Ru(0001), with a quarter layer of O in hcp hollows (2×2), surface Ru atom (bonded to 9 Ru, and to C of the adsorbate; 1.1 Å below the adsorbate-free surface's top heavy atom) beside reacted Cr(CO)6 (split into C5CrO5 (on Ru) and CO (on Ru)), coverage 0.99 per nm² | r2SCAN ΔSCF on r2SCAN+rVV10 geometries (remark: its lab check passed, but had no case like this; other products may be lower) | Ru 3d5/2 core-level binding energy relative to E$_F$ (calibrated against one experimental peak): 279.80 eV | E$_B$(Ru 3d5/2) − E$_B$(substrate Ru 3d5/2): -0.19 eV | initial-state part of BE(Ru 3d5/2) − BE(substrate Ru 3d5/2): -0.34 eV | core-hole screening contribution to the Ru 3d5/2 BE shift relative to the substrate signal: 0.15 eV
pristine RuAl (110) facet, surface Ru atom (bonded to 6 Al and 4 Ru, and to O of the adsorbate; level with the adsorbate-free surface's top heavy atom; one of 4 alike) beside reacted O2 (split into 2 × O (on Al and Ru)), adsorption density 1.00 nm⁻² | RPBE ΔSCF on r2SCAN+rVV10 geometries (remark: its lab check passed, but had no case like this; its calibration, in a metal, may not carry over; other products may be lower) | Ru 3d5/2 core-level binding energy relative to E$_F$ (calibrated against one experimental peak): 278.61 eV